Computed values

LDA predicts that Hf₃CN₂ [No. 164] (uniaxial [0001] strain of -1%) has a mean transverse strain ε_trans of 0.277 %. WC predicts that Li₂CrSe₂ [No. 115] (remark: without LO-TO splitting) has a maximum zone-center phonon frequency (no LO-TO splitting) of 412 cm-1. PBEsol predicts that CuZn5O6 [P3m1] (remark: doubtful) has a density of states within about 0.4 eV of the Fermi energy of 0.242 states/eV per atom and a spin polarisation in the vicinity of the Fermi level of -24.28 %. PBE predicts that Ba₄Se₃O [No. 221] has an atomic volume of 33.9 Å³ per atom. LDA gives a 2D sheet of InS (indium monosulfide) (+1.5% in-plane uniaxial strain perpendicular to the shortest lattice vector, other dimensions fixed) (remark: doubtful) a hole effective mass m_h* harmonically averaged over directions of 3.095 m0. PBEsol gives BaPbZr₂O₆ [No. 38] (-2% (100) biaxial strain) an a-axis lattice constant of 8.417 Å, a b of 5.764 Å, a c lattice constant of 5.833 Å, a calculated density of 7.311 g cm⁻³, a mean distance to the closest neighbouring atom of 2.151 Å and a minimum first-shell distance around O of 2.015 Å. PBEsol gives Pb₃Hf₂S₇ [No. 139] an atomic volume of 24.1 Å³ per atom. SevenNet-l3i5 (machine-learned potential) gives Sr₃Ti₂NbO₉ [No. 123] a shear modulus (VRH average) of 83.93 GPa, a Hill-averaged Young's modulus of 214.2 GPa, a single-crystal elastic constant C11 of 298.3 GPa, a single-crystal elastic constant C12 of 95.41 GPa, a single-crystal elastic constant C13 of 91.81 GPa and a single-crystal elastic constant C33 of 282.1 GPa.